| Compound | Theory | Electric dipole moment [D] |
|---|---|---|
| gaseous Nb(CH3CH(CH3)O)Br4 | ωB97X-D3(BJ) | 5.02 |